Computed values

| Crystal | Space group | Case | Method | Remark | Change in relaxed cleavage energy per ruthenium atom (energy of segregation from the crystal to the cleaved surface, negative means embrittlement) [eV] | Relative shift of the relaxed separation work from the pure-crystal value [%] | Relaxed cleavage energy (sum over both faces) [J m-2] |
|---|---|---|---|---|---|---|---|
| tantalum nitride | P-6m2 | (10-10) cleavage with Ru replacing Ta atoms at the fracture plane, WC prototype, Ru coverage 2.95 nm⁻², i.e. 1 Ru per 4 primitive in-plane cells, charge-neutral supercell, cut through an interplanar gap of 1.70 Å, one face N-terminated and the other Ta-terminated | r2SCAN meta-GGA | not checked against measurements; r2SCAN probably overstates the clean faces' magnetism; the clean faces are a reconstruction, which may need heat to form | -0.72 | -8.1 | 3.83 |